First-principles data

| Crystal | Symmetry | Method | Maximum on-site magnetic moment [μ_B] | Magnetic polarization J [T] | Lowest energy among non-FM spin configurations, referenced to FM [meV per magnetic atom] |
|---|---|---|---|---|---|
| USbSe4 | C2/m | r2SCAN | 1.39 | 0.00 | -11 |